Computed values

r2SCAN gives AuAl₅S₈ (F4̄3m) an electronic permittivity of 6.50, an ionic permittivity of 4.79, a refractive index of 2.55, a birefringence of 0.000, a reflectance below the gap of 0.191 and an electronic polarisability of 39.8 Å³ per formula unit.

r2SCAN predicts that BaVO₂(PO₄) (P2₁/c) (at a temperature of 300 K) has a frequency below which heat is carried (50%) of 44 cm-1 and a frequency below which heat is carried (90%) of 172 cm-1.